{"formula": "an extra Sn atom in amorphous Ta2O5", "case": "charge +4, Fermi level at mid-gap, mean over cells' lowest sites", "xc": "DD-PBE0 on r2SCAN geometries", "remark": "not checked against measurements; a learned potential made the glass", "solution energy (against a free Sn atom) [eV]": -4.24}
{"formula": "adlayer of Me-amd on Al/Cu-terminated η2-CuAl(001) (axes b < c < a)", "case": "1.23 nm² cell, Me-amd: N,N'-dimethylacetamidinate", "xc": "RPBE//rev-vdW-DF2", "remark": "not checked against measurements; the surface itself rearranges; at best metastable in rev-vdW-DF2; may be far too high, as forms that rebuild the surface were set aside", "mean formation energy per adsorbate (4.9 per nm², against CH4(g), NH3(g) and H2(g)) [eV]": 6.37}
{"formula": "hexagonal aluminum nitride AlN", "sg": "P63mc, #186", "case": "interstitial hydrogen at an a-type threading edge dislocation (TED), Burgers vector 1/3⟨11-20⟩, line along [0001], glide plane (1-100), core structure: 4 ring, one defect per 10.0 Å of line", "xc": "HSE06 on r2SCAN geometries", "remark": "the same calculation in r2SCAN missed its lab check in Si; the clean core has a lower form, which was corrected for; the core shifts or is rebuilt, so it depends on the defects' spacing", "binding energy to the dislocation (positive if they attract, charge +1) [eV]": 2.22, "binding energy to the dislocation (positive if they attract, charge -1) [eV]": 2.78}
{"formula": "an extra Mn atom in amorphous HfSiO4", "case": "mean over cells' lowest sites", "xc": "HSE06 on r2SCAN geometries", "remark": "not checked against measurements; a learned potential made the glass", "transition level above valence band (+3/+2) [eV]": 1.06, "transition level above valence band (+2/0) [eV]": 4.20}
{"formula": "cubic indium arsenide InAs", "sg": "F-43m, #216", "case": "under uniaxial tension along [221], all other stress components relaxed", "xc": "DFT-PBEsol", "true tensile stress (at 15% tensile strain) [GPa]": 8.75, "true tensile stress (at 17.5% tensile strain) [GPa]": 9.28, "true tensile stress (at 18.8% tensile strain) [GPa]": 9.28, "true tensile stress (at 19.5% tensile strain) [GPa]": 9.27, "true tensile stress (at 20% tensile strain) [GPa]": 9.21, "true tensile stress (at 20.6% tensile strain) [GPa]": 9.14}
{"formula": "a-SiC:H with 42 at.% H (modeled as Si40C44H60)", "case": "reaction Si-C + CH3OH → Si-OCH3 + H-C of one molecule with one Si-C bond, 3 typical bonds, averaged", "xc": "rev-vdW-DF2 on r2SCAN+rVV10 geometries", "remark": "the same calculation in r2SCAN+rVV10 missed its lab check on reaction energies; the glass is a bond-switching model", "reaction energy (from the free gas and the empty glass, negative if favourable) [eV]": 1.06}
{"formula": "reaction AlH3(N(CH3)3)* → AlH3* + N(CH3)3* on Al-terminated θ-CuAl2(001) precovered with 3.3 (Cp) per nm²", "case": "simulation cell of 1.83 nm² in the surface plane", "xc": "rev-vdW-DF2", "remark": "this method missed its lab check on clean surfaces' barriers; the barrier may be far too high, as the path may not begin at the reactant's lowest pose; the saddle has no imaginary mode on a rigid slab; the surface itself rearranges; the layer rearranges into a higher form than its reference, and a lower one may exist; the search may have missed a lower arrangement of the layer; any barrier to entering the layer is left out", "energy of the transition state relative to the gas-phase reactant [eV]": -0.01}
{"formula": "V_Ge near the interface of SiO2 on strain-relaxed Si0.25Ge0.75(001)", "case": "3.3 Å deep in Si0.25Ge0.75 from interface 2, site coordinated by 3 Ge and 1 Si", "xc": "DFT (r2SCAN)", "remark": "one site in one model; shallow levels aren't counted; a nearby site is lower; a lower state of another sort isn't counted", "stable charge with the Fermi level at the VBM of Si0.25Ge0.75 [e]": -1, "stable charge with the Fermi level at the CBM of Si0.25Ge0.75 [e]": -2}
{"formula": "wet-etch step in which H3PO4 in water breaks the Al-P bond of the AlP cluster model AlCl2(H2O)-PH2", "case": "pathway with the entering group first bound to the metal, at 1 M etchant with 3 more explicit waters", "xc": "ωB97M-V/SMD//B3LYP-D4", "remark": "this method missed its lab check; the vibrations don't confirm a saddle; includes the metal's uptake of water; the metal may hold too few waters", "electronic energy of the second transition state relative to the separated reactants (Al-O forms) [kJ/mol]": -104.9}
{"formula": "otherwise H-covered InN(0001)-(2×2) N-adatom surface", "case": "reaction OH* + H* → H2O(g) (recombinative desorption) at an adatom and the nearest rest atom (N-H and In-OH), 1.30 nm² slab cell", "xc": "RPBE//r2SCAN+rVV10", "remark": "not checked against measurements; a structure isn't fully relaxed", "reaction energy (to the separated products) [eV]": 2.36, "desorption energy of the gaseous product [eV]": 0.31}
{"formula": "Ir impurity at the bcc-Mo Σ13(510)[001] STGB", "case": "substitutional at the most open Mo site, one solute per 0.76 nm²", "xc": "DFT (r2SCAN)", "remark": "this method missed its lab check", "segregation energy from a substitutional site in bulk Mo (negative if bound) [eV]": -0.58}
{"formula": "Sn-doped Σ7 (321)[-111] symmetric tilt grain boundary of fcc Ir", "case": "solute in place of Ir, solute density per area 3.62 nm⁻²", "xc": "PBEsol + Landauer transport", "remark": "the same calculation in r2SCAN missed its lab check on pure metals' clean boundaries; may not be converged", "specific resistance added to the clean boundary's [fΩ m²]": 0.145, "specific resistance [fΩ m²]": 0.869, "mean electron reflection probability [%]": 63.7, "Landauer conductance per area [×10¹⁵ S/m²]": 0.7326}